{"compound": "TaNiSi", "space_group": "R3̄m", "system": "(112̄0)-oriented surface, 7.7 Å thick film", "method": "PBEsol", "vacuum work function [eV]": 4.47}
{"compound": "RuPt", "space_group": "P4/nmm", "system": "(110)-oriented surface, 3.8 Å thick film", "method": "WC", "vacuum work function [eV]": 5.20}
{"compound": "Sr2Au3Ga6", "space_group": "P-62m", "system": "(10-10) surface, 6.8 Å film", "method": "PBEsol", "vacuum work function [eV]": 3.46}
{"compound": "TiTaSb", "space_group": "I4/mmm", "system": "(100) surface, 6.0 Å film", "method": "HSE06", "vacuum work function [eV]": 4.22}
{"compound": "LaRu₂GeSi", "space_group": "I4mm", "system": "(100)-oriented surface, 8.5 Å thick film", "method": "HSE12", "vacuum work function [eV]": 4.12}
{"compound": "WMoAl₂", "space_group": "P4mm", "system": "(110)-oriented surface, 11.4 Å thick film", "method": "HSE06", "vacuum work function [eV]": 4.65}
{"compound": "LaTiAlGe2", "space_group": "I-4m2", "system": "(100) surface, 6.1 Å film", "method": "r²SCAN", "vacuum work function [eV]": 3.97}
{"compound": "Y2Cu2Ga", "space_group": "C2/c", "system": "(010) surface, 8.1 Å film", "method": "HSE06", "vacuum work function [eV]": 3.36}
{"compound": "TaNbN", "space_group": "P2₁/m", "system": "(010)-oriented surface, 7.7 Å thick film", "method": "r²SCAN", "vacuum work function [eV]": 3.61}
{"compound": "TaW", "space_group": "Fd3̄m", "system": "(311)-oriented surface, 3.9 Å thick film", "method": "HSE06", "vacuum work function [eV]": 3.79}
{"compound": "MgZrSb", "space_group": "I4/mmm", "system": "(001)-oriented surface, 22.1 Å thick film", "method": "HSE12s+SOC", "remark": "doubtful", "vacuum work function [eV]": 3.51}
{"compound": "Hf2TiSe4Te2", "system": "neutral Hf vacancy (next to 3 Se and 3 Te) in a sheet, 27-atom cell", "method": "MS-PBEl", "remark": "doubtful", "vacuum work function [eV]": 5.35}
{"compound": "MnFe₅Al₆", "space_group": "Cmmm", "system": "(010)-oriented surface, 6.1 Å thick film", "method": "HSEsol", "remark": "doubtful", "vacuum work function [eV]": 4.67}
{"compound": "NiAuSnSb", "system": "(11-20) film, roughly 10 angstroms thick, using the ordered phase's crystallographic axes, outermost tin atoms replaced by indium", "method": "rev-vdW-DF2", "vacuum work function [eV]": 4.73}
{"compound": "Cr₄Rh₄Ni₅", "space_group": "I4/m", "system": "(110)-oriented surface, 6.5 Å thick film", "method": "r²SCAN+rVV10", "vacuum work function [eV]": 4.32}
{"compound": "LaSc₂Al₃", "space_group": "P4/mmm", "system": "(110)-oriented surface, 12.2 Å thick film", "method": "r²SCAN+SOC", "vacuum work function [eV]": 3.43}